First-principles data

one Zr atom on suspended single-layer 1H-MoTe2 with one O substituting for Te on the upper side (at the site of strongest binding) was studied in r2SCAN+rVV10 (remark: at its deepest site the atom has taken the place of one Mo, which it pushed off), where its shortest Zr-Te distance equals 2.76 Å.